DFT results

Task: estimate the r²SCAN result for a Zn atom (bonded to 3 O; to 5 O without the defect; 2.27 Å from the defect) at an O vacancy holding one H (charge +1; as H on metal; the missing O was bonded to 1 In and 2 Zn; nearest metals Zn at 1.8 Å, In at 2.2 Å, Zn at 2.3 Å, In at 2.8 Å and Ga at 3.1 Å) in a-InGaZnO4 cooled at a rate of 270 × 10¹² K/s (remark: such values missed their lab check; a learned potential made the glass; includes a lasting rearrangement of the glass).
Answer: ⁶⁷Zn NQCC (C_Q) 48.2 MHz and electric-field-gradient (EFG) asymmetry η 0.56